DFT results

Calculations on β-HNiZr (Cmcm) with r2SCAN meta-GGA yield an elastic constant C11 of 226 GPa, an elastic constant C12 of 84.4 GPa, an elastic constant C13 of 154 GPa, an elastic constant C22 of 188 GPa, an elastic constant C23 of 145 GPa and an elastic constant C33 of 218 GPa.
Calculations on HfZr2IrAu2Al3 (Amm2) with r2SCAN meta-GGA yield a Re εr at 633 nm wavelength of 4.7 and an imaginary dielectric function ε2(633 nm) of 20.
Calculations on monoclinic IrY8Zn2 (C2/m) with r2SCAN meta-GGA yield a ρλ product along the least favorable axis of 42.5 ×10⁻¹⁶ Ω m² and a spin polarization P of the electric current of 12 %.
Calculations on tetragonal LaSi2Zn (I41/amd) with r2SCAN meta-GGA yield an optical reflectivity R at 450 nm of 54 %, an optical reflectivity R at 550 nm of 57 %, an optical reflectivity R at 633 nm of 61 % and an optical reflectivity R at 650 nm of 62 %.
With r2SCAN meta-GGA, we obtain for trigonal C2CrGa2V3 (P3m1) a V 3d projected DOS at the Fermi level (states/eV per V atom) of 0.99, a Cr 3d projected DOS at the Fermi level (states/eV per Cr atom) of 1.08, a Ga 4s projected DOS at the Fermi level (states/eV per Ga atom) of 0.011, a Ga 4p projected DOS at the Fermi level (states/eV per Ga atom) of 0.12 and a C 2p projected DOS at the Fermi level (states/eV per C atom) of 0.061.
Calculations on tetragonal ordered Sr0.5Ca0.5GaN (P4mm) with r2SCAN meta-GGA yield a Re εr at 633 nm wavelength of 1.6 and an imaginary dielectric function ε2(633 nm) of 6.0.
Calculations on orthorhombic Ga3SiY3 (Imm2) with r2SCAN meta-GGA yield a magnetic moment per atom of 0.10 μB/atom.
Calculations on Ag3SnF8 (C222) with r2SCAN meta-GGA yield a F 2p PDOS per atom integrated over occupied states of 5.6 and a barycentre of the filled part of the F 2p band referenced to the Fermi energy of -4.37 eV.
Calculations on TiNF (P4/nmm) with r2SCAN meta-GGA yield a calculated energy gap of 0.80 eV.
With HSE06 hybrid DFT, we obtain for Au8Ga2Si (C2/m) a calculated energy gap of 0.00 eV.
With r2SCAN meta-GGA, we obtain for tetragonal GdLaO8P2 (I-4m2) an average La Bader charge of 2.28 e, an average Gd Bader charge of 2.30 e, an average P Bader charge of 3.87 e and an average O Bader charge of -1.54 e.
Calculations on LiCa4Ag3 (Pmm2) with r2SCAN meta-GGA yield a Ca 3d projected DOS at the Fermi level (states/eV per Ca atom) of 0.56 and an Ag 4d projected DOS at the Fermi level (states/eV per Ag atom) of 0.025.
With r2SCAN meta-GGA, we obtain for tetragonal AlCHf2Ti (P4/mmm) a main component Vzz of the EFG tensor at C of -0.74 ×10²¹ V/m² and an EFG asymmetry parameter η at the C site of 0.00.
With r2SCAN meta-GGA, we obtain for hexagonal AsIrY (P-62m) a main component Vzz of the EFG tensor at Y of 3.31 ×10²¹ V/m² and an EFG asymmetry parameter η at the Y site of 0.22.
Calculations on trigonal AlTe (P-3m1) with r2SCAN+rVV10 yield a K0 of 24 GPa.
Calculations on monoclinic As2Cu2O10U (C2/m) with r2SCAN meta-GGA yield a m*_DOS (electrons) of 9.7 m_0, a conduction-band effective DOS at 300 K of 7.6e+20 cm⁻³, an energy offset of the next same-spin conduction band of 0.00 eV, an effective mass of a hole (m*h) of 5.2 m_0, a hole density-of-states effective mass of 5.6 m_0 and an effective valence band density of states (300 K) of 3.3e+20 cm⁻³.